Relaxed structures from a DFT study of these cases:
- an O vacancy with added H near the interface of orthorhombic HfO2(100) on amorphous SiO2
- an O vacancy near the interface of orthorhombic HfO2(100) on amorphous SiO2

They can include metastable forms and reference structures, such as a clean host or a free molecule. Learned potentials proposed many of the starting structures, and made any amorphous part.

A periodic cell (HHf50O173Si37, charge +1), relaxed in r2SCAN:
261
Lattice="11.2608 0 0 0.0512 11.2991 0 0 0 25.829" pbc="T T T"
O 9.632 7.979 0.002
O 11.149 10.231 0.027
O 6.694 1.08 0.139
O 2.857 6.016 0.164
O 4.919 7.646 0.211
O 9.26 1.906 0.3
O 0.323 6.76 0.326
O 7.223 8.84 0.268
O 4.84 4.134 0.429
O 2.437 10.917 0.384
Hf 2.402 1.839 0.936
Hf 9.066 4.112 0.944
Hf 1.076 4.951 0.937
Hf 3.534 9.29 1.072
Hf 11.245 8.579 1.174
Hf 6.798 10.688 1.243
Hf 4.609 5.877 1.273
Hf 10.421 0.612 1.425
Hf 5.872 2.786 1.351
Hf 8.19 7.38 1.398
O 8.75 10.696 1.746
O 4.22 1.584 1.781
O 10.859 3.683 1.837
O 6.545 6.177 1.87
O 1.844 8.415 1.89
O 0.946 1.087 2.444
O 7.671 3.315 2.417
O 2.018 3.392 2.433
O 5.32 10.048 2.396
O 9.893 7.897 2.547
O 8.855 5.584 2.574
O 4.149 7.879 2.642
O 6.466 1.009 2.721
O 3.231 5.563 2.665
O 10.996 10.187 2.667
O 0.725 6.097 2.95
O 5.295 3.966 3.049
O 7.481 8.613 3.004
O 3.018 10.665 3.023
O 9.765 1.61 3.117
Hf 4.594 0.503 3.59
Hf 0.265 2.836 3.598
Hf 7.029 5.09 3.632
Hf 2.414 7.29 3.599
Hf 9.237 9.655 3.695
Hf 7.919 1.805 4.003
Hf 3.421 4.05 4.006
Hf 10.267 6.273 4.002
Hf 5.63 8.551 3.952
Hf 1.26 10.832 3.965
O 3.479 1.948 4.461
O 10.297 4.212 4.515
O 5.797 6.486 4.48
O 1.246 8.739 4.501
O 8.065 11.047 4.527
O 0.506 1.279 5.011
O 9.529 8.07 5.042
O 5.043 10.31 5.017
O 7.27 3.553 5.052
O 2.736 5.798 5.112
O 1.667 3.53 5.215
O 8.43 5.803 5.203
O 3.922 8.043 5.246
O 10.667 10.334 5.243
O 6.148 1.288 5.307
O 4.649 4.237 5.73
O 0.163 6.499 5.732
O 6.913 8.781 5.692
O 2.447 11.03 5.725
O 9.118 2.016 5.759
Hf 0.071 8.592 6.24
Hf 2.297 1.784 6.254
Hf 9.069 4.07 6.269
Hf 4.557 6.314 6.256
Hf 6.826 10.844 6.259
Hf 10.313 0.621 6.579
Hf 5.843 2.861 6.638
Hf 1.358 5.106 6.637
Hf 8.09 7.394 6.574
Hf 3.638 9.63 6.596
O 6.4 6.196 7.113
O 1.907 8.506 7.135
O 4.11 1.731 7.192
O 10.892 3.949 7.163
O 8.634 10.778 7.165
O 0.82 1.123 7.57
O 9.865 7.925 7.628
O 5.397 10.194 7.649
O 7.614 3.424 7.705
O 3.148 5.625 7.678
O 8.762 5.66 7.831
O 10.991 10.161 7.795
O 1.982 3.361 7.91
O 4.263 7.933 7.852
O 6.504 1.145 7.95
O 7.498 8.514 8.34
O 9.732 1.737 8.425
O 5.256 3.93 8.424
O 0.769 6.225 8.356
O 3.068 10.764 8.372
Hf 4.728 0.622 8.93
Hf 0.17 2.868 8.909
Hf 6.937 5.193 8.882
Hf 2.491 7.387 8.851
Hf 9.192 9.695 8.863
Hf 1.206 10.793 9.093
Hf 10.174 6.418 9.172
Hf 7.894 1.91 9.326
Hf 3.437 3.992 9.291
Hf 5.687 8.662 9.269
O 1.212 8.728 9.65
O 5.67 6.562 9.684
O 10.326 4.356 9.854
O 3.513 1.928 9.965
O 8.246 11.211 9.957
O 0.63 1.217 10.074
O 2.729 5.77 10.223
O 9.568 8.137 10.217
O 10.675 10.342 10.338
O 5.101 10.409 10.259
O 7.275 3.696 10.392
O 8.391 5.95 10.386
O 3.844 8.13 10.529
O 6.155 1.433 10.604
O 1.599 3.511 10.587
O 4.621 4.266 11.049
O 0.069 6.594 11.048
O 6.964 8.907 10.956
O 9.122 2.206 11.147
O 2.194 10.78 11.098
Hf 4.469 6.347 11.412
Hf 0.214 8.698 11.434
Hf 2.163 1.53 11.473
Hf 9.007 4.261 11.477
Hf 9.938 0.409 11.647
Hf 1.26 5.207 11.715
Hf 6.698 10.908 11.662
Hf 8.227 7.541 11.817
Hf 5.897 3.022 12.088
O 6.385 6.318 12.133
Hf 3.336 9.464 12.152
O 10.838 4.037 12.519
O 0.288 1.499 12.578
O 8.445 11.012 12.571
O 2.922 5.801 12.802
O 3.465 1.011 12.915
O 9.92 8.145 12.862
O 10.998 10.304 12.92
O 8.788 5.787 12.978
O 6.07 1.247 13.113
O 5.165 10.324 13.067
O 7.473 3.776 13.194
O 4.596 7.648 13.152
O 1.884 3.338 13.25
Si 0.281 2.879 13.39
O 7.287 8.229 13.529
O 4.542 3.433 13.566
Si 6.1 7.179 13.55
Si 4.765 0.481 13.752
O 0.799 5.935 13.886
Si 10.325 9.269 13.986
O 2.68 9.828 14.028
Si 7.815 5.117 14.125
H 0.111 6.566 14.14
Si 2.392 6.158 14.329
Si 3.167 3.497 14.361
O 6.478 5.963 14.599
O 0.343 8.611 14.75
O 10.983 2.696 14.844
Si 1.911 8.94 15.101
O 9.216 9.602 15.107
O 2.913 4.889 15.157
O 2.612 7.467 15.191
O 4.714 0.661 15.378
O 2.82 2.343 15.44
O 8.711 4.951 15.455
O 0.354 0.3 15.937
Si 11.001 1.768 16.171
Si 4.062 1.82 16.343
O 9.506 7.331 16.377
O 4.999 3.158 16.494
O 9.449 1.568 16.57
Si 9.21 8.923 16.601
O 1.835 9.561 16.604
Si 9.379 5.753 16.709
O 10.785 5.014 17.038
Si 0.596 10.471 17.112
O 7.445 3.107 17.249
O 0.536 2.619 17.29
O 7.791 9.126 17.399
O 10.472 9.629 17.358
Si 5.986 3.601 17.703
O 3.639 1.392 17.85
Si 8.624 2.185 17.815
Si 11.038 3.798 18.104
O 6.047 5.175 18.113
O 8.587 5.577 18.08
O 0.953 11.271 18.469
O 7.961 0.981 18.647
O 9.669 3.102 18.662
Si 7.06 8.907 18.868
O 5.522 2.764 19.002
Si 7.291 5.809 18.983
O 5.444 9.053 19.142
Si 4.225 1.855 19.314
O 0.667 4.301 19.323
O 7.289 7.377 19.284
O 1.246 6.888 19.659
Si 8.409 0.104 19.927
O 7.78 9.944 19.876
Si 0.328 10.934 19.927
O 10.044 11.293 19.927
O 4.708 0.549 20.107
O 0.507 9.353 20.075
O 3.264 2.663 20.359
O 7.443 5.049 20.391
Si 1.148 5.423 20.351
O 3.056 8.723 20.363
Si 1.525 8.219 20.548
Si 4.665 8.777 20.565
O 2.621 5.107 20.903
O 0.968 0.466 21.108
O 7.998 0.898 21.247
O 5.067 4.348 21.17
O 5.163 7.422 21.308
Si 3.553 3.906 21.4
O 0.165 5.501 21.64
Si 4.681 0.178 21.688
Si 6.563 4.612 21.672
O 5.048 9.905 21.668
O 1.077 7.913 22.08
O 3.253 0.446 22.333
O 7.211 3.262 22.25
Si 7.236 1.667 22.407
Si 1.681 0.672 22.528
O 5.746 1.057 22.525
O 6.472 5.767 22.809
Si 0.439 6.599 22.807
Si 5.438 7.017 22.857
O 3.374 3.676 23.001
O 1.387 2.146 23.129
O 4.058 6.69 23.621
O 1.23 10.889 23.638
O 10.338 6.757 23.656
O 6.152 8.216 23.713
O 8.088 1.402 23.764
O 1.589 6.182 23.849
Si 2.513 2.851 24.103
Si 2.797 6.946 24.636
O 3.313 1.737 24.939
O 2.62 8.474 25.142
Si 10.13 6.429 25.243
Si 5.855 8.677 25.214
Si 1.138 11.069 25.224
Si 7.895 1.922 25.252
O 1.873 3.575 25.469
O 10.624 4.775 25.494
O 7.401 3.422 25.612
O 5.184 10.103 25.604
O 0.581 1.238 25.75
O 8.586 5.884 25.799

A periodic cell (HHf50O173Si37, charge +1), relaxed in r2SCAN:
261
Lattice="11.2608 0 0 0.0512 11.2991 0 0 0 25.829" pbc="T T T"
O 9.628 7.988 0.001
O 11.146 10.24 0.026
O 6.689 1.09 0.135
O 2.854 6.022 0.173
O 4.918 7.65 0.212
O 9.254 1.917 0.302
O 0.316 6.766 0.333
O 7.22 8.848 0.268
O 4.834 4.143 0.431
O 2.433 10.923 0.385
Hf 2.398 1.848 0.934
Hf 9.06 4.122 0.944
Hf 1.07 4.954 0.928
Hf 3.53 9.292 1.063
Hf 11.239 8.589 1.174
Hf 6.791 10.697 1.238
Hf 4.605 5.883 1.28
Hf 10.416 0.622 1.423
Hf 5.868 2.796 1.35
Hf 8.186 7.389 1.399
O 8.743 10.706 1.746
O 4.214 1.595 1.783
O 10.854 3.693 1.837
O 6.543 6.186 1.871
O 1.838 8.426 1.891
O 0.94 1.099 2.445
O 7.664 3.328 2.416
O 2.012 3.405 2.432
O 5.313 10.062 2.395
O 9.887 7.909 2.547
O 8.852 5.595 2.576
O 4.145 7.892 2.638
O 6.461 1.02 2.717
O 3.23 5.578 2.679
O 10.99 10.198 2.666
O 0.721 6.108 2.96
O 7.472 8.623 3.004
O 3.01 10.677 3.033
O 9.759 1.621 3.116
O 5.287 3.977 3.05
Hf 4.587 0.517 3.591
Hf 0.26 2.847 3.597
Hf 7.021 5.102 3.633
Hf 2.408 7.303 3.6
Hf 9.229 9.668 3.693
Hf 5.62 8.566 3.949
Hf 7.911 1.817 3.999
Hf 3.411 4.062 4.013
Hf 10.263 6.283 4.004
Hf 1.252 10.844 3.966
O 3.466 1.959 4.463
O 10.29 4.22 4.516
O 5.788 6.502 4.481
O 1.234 8.747 4.504
O 8.055 11.058 4.528
O 0.499 1.292 5.011
O 7.261 3.562 5.049
O 9.52 8.081 5.038
O 5.032 10.324 5.022
O 2.722 5.814 5.126
O 1.658 3.547 5.227
O 8.422 5.81 5.201
O 3.909 8.059 5.24
O 10.656 10.347 5.241
O 6.135 1.302 5.301
O 4.635 4.25 5.734
O 6.9 8.798 5.692
O 2.431 11.037 5.733
O 9.109 2.025 5.758
O 0.147 6.504 5.756
Hf 0.061 8.604 6.239
Hf 2.286 1.795 6.258
Hf 9.063 4.075 6.263
Hf 4.541 6.33 6.259
Hf 6.817 10.863 6.258
Hf 10.305 0.631 6.58
Hf 5.83 2.873 6.637
Hf 8.07 7.407 6.561
Hf 3.628 9.641 6.597
Hf 1.348 5.116 6.656
O 6.388 6.198 7.101
O 1.896 8.512 7.144
O 4.098 1.733 7.194
O 10.884 3.963 7.169
O 8.625 10.788 7.167
O 0.812 1.129 7.57
O 9.848 7.93 7.615
O 7.601 3.437 7.696
O 3.132 5.643 7.702
O 5.392 10.206 7.658
O 8.746 5.672 7.821
O 4.258 7.944 7.837
O 10.977 10.164 7.791
O 6.496 1.157 7.939
O 1.974 3.372 7.925
O 7.494 8.512 8.338
O 9.732 1.754 8.424
O 5.237 3.933 8.425
O 0.753 6.222 8.423
O 3.062 10.763 8.385
Hf 4.723 0.637 8.934
Hf 0.167 2.884 8.923
Hf 6.911 5.205 8.881
Hf 2.491 7.402 8.867
Hf 9.178 9.699 8.864
Hf 10.127 6.419 9.134
Hf 1.192 10.794 9.082
Hf 7.887 1.926 9.31
Hf 3.422 4.004 9.322
Hf 5.669 8.686 9.26
O 1.167 8.706 9.646
O 5.664 6.585 9.666
O 10.309 4.373 9.839
O 8.226 11.225 9.942
O 3.511 1.923 9.983
O 0.642 1.225 10.064
O 9.626 8.137 10.215
O 2.711 5.796 10.267
O 5.071 10.431 10.283
O 10.653 10.386 10.324
O 7.276 3.711 10.376
O 8.382 5.973 10.37
O 3.85 8.166 10.499
O 6.151 1.456 10.588
O 1.622 3.495 10.62
O 6.978 8.943 10.918
O 4.633 4.29 11.042
O 9.107 2.215 11.135
O 2.092 10.72 11.122
O 11.241 6.564 11.277
Hf 4.467 6.395 11.414
Hf 2.148 1.51 11.483
Hf 9.007 4.265 11.464
Hf 0.268 8.831 11.465
Hf 6.708 10.94 11.647
Hf 9.928 0.435 11.652
Hf 8.213 7.583 11.787
Hf 1.394 5.163 11.867
Hf 5.893 3.043 12.083
O 6.392 6.363 12.116
H 10.723 6.578 12.117
Hf 3.386 9.509 12.181
O 10.829 4.007 12.498
O 0.277 1.495 12.578
O 8.444 11.029 12.57
O 9.937 8.184 12.816
O 3.475 0.883 12.875
O 3.106 5.735 12.869
O 8.806 5.819 12.94
O 10.994 10.331 12.935
O 6.08 1.261 13.091
O 4.624 7.736 13.104
O 5.243 10.314 13.087
O 1.898 3.281 13.238
O 7.467 3.821 13.174
Si 0.27 2.875 13.397
Si 6.109 7.232 13.53
O 7.312 8.265 13.503
O 4.524 3.356 13.561
Si 4.801 0.468 13.749
O 0.867 5.852 13.749
Si 10.341 9.259 13.997
O 2.712 9.784 14.043
Si 7.831 5.163 14.102
Si 2.337 6.085 14.341
Si 3.166 3.466 14.386
O 6.493 6.013 14.575
O 0.363 8.642 14.747
O 10.996 2.679 14.856
Si 1.931 8.884 15.11
O 9.22 9.59 15.103
O 2.893 4.831 15.201
O 2.618 7.411 15.181
O 4.747 0.644 15.37
O 2.823 2.279 15.432
O 8.717 4.971 15.43
O 0.389 0.285 15.942
Si 11.02 1.746 16.181
Si 4.075 1.788 16.34
O 9.512 7.336 16.394
O 4.997 3.137 16.483
O 9.467 1.536 16.576
Si 9.223 8.924 16.604
O 1.861 9.523 16.61
Si 9.402 5.753 16.688
O 10.794 4.996 17.027
Si 0.627 10.445 17.107
O 7.449 3.08 17.222
O 0.544 2.602 17.304
O 7.802 9.141 17.4
O 10.489 9.628 17.355
Si 5.994 3.585 17.683
O 3.66 1.361 17.848
Si 8.629 2.166 17.805
Si 11.036 3.789 18.101
O 6.058 5.16 18.086
O 8.597 5.559 18.055
O 0.986 11.242 18.469
O 7.957 0.972 18.648
O 9.664 3.091 18.653
Si 7.071 8.904 18.865
O 5.532 2.757 18.989
Si 7.302 5.798 18.955
O 5.455 9.056 19.147
Si 4.24 1.844 19.309
O 0.651 4.295 19.33
O 7.292 7.367 19.257
O 1.242 6.882 19.663
Si 8.42 0.097 19.923
O 7.795 9.933 19.882
Si 0.339 10.926 19.92
O 10.056 11.298 19.905
O 4.728 0.546 20.112
O 0.502 9.345 20.092
O 3.273 2.654 20.347
O 7.444 5.047 20.371
Si 1.142 5.417 20.351
O 3.059 8.718 20.355
Si 1.529 8.214 20.549
Si 4.667 8.775 20.563
O 2.616 5.095 20.897
O 0.973 0.46 21.105
O 8.016 0.887 21.25
O 5.067 4.348 21.156
O 5.162 7.419 21.308
Si 3.556 3.899 21.388
O 0.166 5.498 21.647
Si 4.688 0.174 21.692
Si 6.566 4.61 21.652
O 5.042 9.899 21.674
O 1.096 7.905 22.086
O 7.212 3.257 22.229
O 3.259 0.453 22.333
Si 7.246 1.663 22.399
Si 1.686 0.672 22.523
O 5.76 1.046 22.529
O 6.475 5.76 22.796
Si 0.444 6.597 22.81
Si 5.441 7.01 22.854
O 3.38 3.669 22.992
O 1.388 2.146 23.126
O 4.062 6.683 23.625
O 1.235 10.892 23.639
O 10.343 6.767 23.658
O 6.155 8.206 23.715
O 8.094 1.415 23.763
O 1.589 6.176 23.859
Si 2.515 2.853 24.096
Si 2.8 6.944 24.636
O 3.312 1.743 24.941
O 2.622 8.474 25.14
Si 7.891 1.933 25.249
Si 10.127 6.438 25.242
Si 5.854 8.678 25.211
Si 1.135 11.077 25.222
O 1.871 3.582 25.462
O 10.618 4.782 25.491
O 7.396 3.432 25.612
O 5.181 10.104 25.599
O 0.578 1.246 25.749
O 8.582 5.894 25.8

A periodic cell (HHf50O173Si37, charge +1), relaxed in r2SCAN:
261
Lattice="11.2608 0 0 0.0512 11.2991 0 0 0 25.829" pbc="T T T"
O 9.638 7.988 0.003
O 11.155 10.24 0.033
O 6.701 1.087 0.142
O 2.862 6.023 0.17
O 4.928 7.652 0.207
O 9.265 1.914 0.306
O 0.327 6.767 0.329
O 7.231 8.849 0.266
O 4.845 4.138 0.43
O 2.444 10.923 0.387
Hf 2.409 1.848 0.935
Hf 9.072 4.12 0.942
Hf 1.081 4.956 0.932
Hf 3.54 9.289 1.058
Hf 11.249 8.587 1.177
Hf 6.803 10.694 1.243
Hf 4.618 5.883 1.27
Hf 10.427 0.621 1.43
Hf 5.879 2.793 1.353
Hf 8.195 7.388 1.396
O 4.225 1.594 1.787
O 10.864 3.689 1.839
O 8.755 10.705 1.75
O 6.555 6.181 1.867
O 1.851 8.424 1.889
O 7.679 3.323 2.42
O 2.024 3.403 2.433
O 5.324 10.063 2.399
O 0.951 1.099 2.453
O 9.896 7.907 2.549
O 8.863 5.59 2.569
O 4.16 7.89 2.632
O 6.473 1.018 2.724
O 3.245 5.574 2.668
O 11.002 10.197 2.673
O 0.733 6.104 2.947
O 7.484 8.626 3
O 3.022 10.68 3.037
O 9.771 1.617 3.125
O 5.303 3.972 3.05
Hf 4.6 0.514 3.594
Hf 0.268 2.847 3.602
Hf 7.038 5.094 3.628
Hf 2.428 7.3 3.594
Hf 9.238 9.669 3.695
Hf 5.634 8.569 3.949
Hf 7.923 1.814 4.008
Hf 3.426 4.059 4.005
Hf 10.273 6.277 3.994
Hf 1.265 10.852 3.969
O 3.481 1.956 4.47
O 10.298 4.219 4.517
O 5.801 6.497 4.467
O 1.258 8.754 4.495
O 8.065 11.054 4.533
O 0.51 1.297 5.029
O 9.538 8.082 5.043
O 5.046 10.321 5.026
O 7.277 3.561 5.054
O 2.742 5.807 5.11
O 1.671 3.544 5.217
O 8.435 5.815 5.197
O 3.919 8.057 5.228
O 6.153 1.296 5.314
O 10.672 10.35 5.252
O 4.656 4.242 5.726
O 0.171 6.51 5.72
O 6.918 8.785 5.693
O 2.439 11.04 5.739
O 9.126 2.022 5.766
Hf 4.582 6.323 6.228
Hf 0.082 8.599 6.206
Hf 2.306 1.804 6.257
Hf 9.065 4.083 6.273
Hf 6.828 10.852 6.266
Hf 10.317 0.64 6.593
Hf 1.359 5.122 6.638
Hf 8.105 7.402 6.578
Hf 3.631 9.637 6.598
Hf 5.842 2.868 6.652
O 6.412 6.196 7.099
O 1.91 8.476 7.147
O 4.111 1.732 7.202
O 10.892 3.974 7.166
O 8.653 10.784 7.164
O 0.833 1.148 7.599
O 9.902 7.931 7.638
O 7.614 3.428 7.708
O 3.166 5.635 7.669
O 5.391 10.203 7.656
O 8.755 5.668 7.824
O 4.304 7.927 7.806
O 11.03 10.158 7.829
O 1.983 3.386 7.915
O 6.511 1.143 7.957
O 7.512 8.531 8.328
O 9.743 1.751 8.43
O 5.246 3.927 8.429
O 0.779 6.24 8.362
O 3.06 10.761 8.377
Hf 2.6 7.31 8.822
Hf 4.733 0.627 8.946
Hf 0.173 2.92 8.93
Hf 6.922 5.198 8.889
H 0.502 8.622 8.866
Hf 9.179 9.715 8.871
Hf 1.214 10.929 9.115
Hf 10.165 6.392 9.183
Hf 7.899 1.927 9.337
Hf 3.427 3.976 9.34
Hf 5.695 8.673 9.268
O 1.156 8.698 9.579
O 5.66 6.579 9.662
O 10.284 4.351 9.847
O 3.491 1.918 9.976
O 8.269 11.221 9.961
O 0.586 1.278 10.116
O 2.741 5.769 10.223
O 9.582 8.15 10.21
O 5.09 10.408 10.268
O 7.269 3.701 10.391
O 8.375 5.96 10.38
O 10.713 10.334 10.351
O 3.811 8.149 10.465
O 6.149 1.429 10.601
O 1.602 3.53 10.619
O 6.976 8.922 10.928
O 11.281 6.605 11.031
O 4.638 4.268 11.05
O 2.184 10.808 11.061
O 9.09 2.203 11.164
Hf 4.443 6.36 11.416
Hf 2.143 1.58 11.52
Hf 8.988 4.266 11.5
Hf 0.128 8.689 11.516
Hf 9.93 0.412 11.655
Hf 6.691 10.912 11.673
Hf 1.227 5.28 11.828
Hf 8.212 7.542 11.818
Hf 5.887 3.026 12.108
O 6.363 6.342 12.121
Hf 3.324 9.486 12.141
O 10.805 3.997 12.507
O 0.258 1.477 12.608
O 8.436 11.018 12.575
O 3.019 5.774 12.812
O 3.458 0.966 12.912
O 9.869 8.161 12.882
O 10.966 10.286 12.938
O 8.75 5.799 12.97
O 6.07 1.243 13.114
O 4.59 7.728 13.081
O 5.172 10.324 13.065
O 1.881 3.257 13.245
O 7.444 3.797 13.208
Si 0.259 2.872 13.408
Si 6.069 7.221 13.527
O 7.264 8.261 13.505
O 4.519 3.386 13.571
O 0.808 5.885 13.742
Si 4.768 0.476 13.757
Si 10.298 9.257 14.031
O 2.645 9.78 13.993
Si 7.783 5.151 14.133
Si 2.294 6.096 14.302
Si 3.145 3.473 14.375
O 6.441 6.007 14.583
O 0.326 8.64 14.771
O 10.977 2.692 14.868
O 2.593 7.418 15.148
Si 1.9 8.886 15.095
O 9.187 9.604 15.139
O 2.865 4.851 15.163
O 4.724 0.645 15.381
O 2.82 2.307 15.452
O 8.667 4.978 15.463
O 0.377 0.289 15.943
Si 11.009 1.75 16.186
Si 4.07 1.803 16.349
O 9.499 7.339 16.415
O 5.002 3.144 16.498
O 9.458 1.534 16.586
Si 9.217 8.926 16.634
O 1.864 9.536 16.592
Si 9.385 5.755 16.706
O 10.776 4.988 17.027
Si 0.629 10.449 17.106
O 7.449 3.084 17.24
O 0.536 2.599 17.311
O 7.804 9.145 17.437
O 10.496 9.626 17.367
Si 5.995 3.59 17.701
Si 8.624 2.163 17.817
O 3.658 1.371 17.858
Si 11.027 3.787 18.105
O 6.062 5.164 18.11
O 8.603 5.567 18.087
O 0.994 11.24 18.471
O 7.951 0.965 18.656
O 9.661 3.085 18.667
Si 7.071 8.905 18.897
O 5.533 2.76 19.006
Si 7.305 5.8 18.983
O 5.454 9.056 19.16
Si 4.24 1.845 19.318
O 0.648 4.296 19.329
O 7.293 7.368 19.294
O 1.235 6.881 19.663
Si 8.421 0.099 19.933
O 7.789 9.938 19.916
Si 0.341 10.926 19.92
O 10.058 11.296 19.9
O 4.727 0.545 20.119
O 0.501 9.346 20.095
O 3.274 2.655 20.359
O 7.45 5.04 20.394
Si 1.14 5.416 20.35
O 3.055 8.711 20.354
Si 1.525 8.212 20.549
Si 4.661 8.771 20.57
O 2.615 5.097 20.897
O 0.973 0.46 21.108
O 5.066 4.356 21.166
O 8.035 0.907 21.254
O 5.162 7.416 21.312
Si 3.556 3.903 21.393
O 0.167 5.495 21.649
Si 4.688 0.171 21.698
Si 6.565 4.608 21.67
O 5.027 9.894 21.685
O 1.094 7.904 22.087
O 3.261 0.462 22.34
O 7.2 3.255 22.257
Si 7.25 1.66 22.409
Si 1.687 0.674 22.525
O 5.77 1.03 22.534
O 6.477 5.761 22.811
Si 0.446 6.594 22.809
Si 5.445 7.012 22.857
O 3.379 3.676 22.997
O 1.389 2.147 23.132
O 4.066 6.686 23.627
O 1.239 10.893 23.642
O 10.346 6.765 23.658
O 6.161 8.212 23.712
O 8.102 1.406 23.77
O 1.593 6.176 23.858
Si 2.518 2.854 24.099
Si 2.802 6.945 24.635
O 3.319 1.744 24.942
O 2.628 8.475 25.139
Si 10.136 6.438 25.243
Si 5.864 8.682 25.209
Si 1.144 11.077 25.226
Si 7.902 1.928 25.254
O 1.879 3.581 25.468
O 10.629 4.782 25.495
O 7.407 3.428 25.615
O 5.191 10.107 25.602
O 0.588 1.246 25.757
O 8.592 5.894 25.797
